Ru(0001), with a quarter layer of O in hcp hollows (2×2), Ru atom (bonded to 10 C) of intact adsorbed Ru(EtCp)2, coverage 0.99 per nm² by r²SCAN ΔSCF on r²SCAN+rVV10 geometries (remark: its lab check passed, but had no case like this; less sure for a transition metal in a compound) => Ru 3d5/2 core-electron binding energy (CEBE) from E$_{F}$ on a scale anchored to one measured line 280.14 eV, E$_{B}$(Ru 3d5/2) − E$_{B}$(substrate Ru 3d5/2) 0.14 eV, ΔBE_initial(Ru 3d5/2) vs. substrate peak -1.25 eV, ΔBE_final(Ru 3d5/2) vs. substrate peak 1.39 eV